DFT results

GGA-PBEsol predicts that diffusion of the pair of substitutional W and a vacancy on Al sites along the Σ3 (111)[1-10] symmetric tilt grain boundary in CsCl-type IrAl (remark: not checked against measurements) has an energy change on moving the defect from bulk IrAl to the boundary (negative if energetically favourable) of -0.78 eV.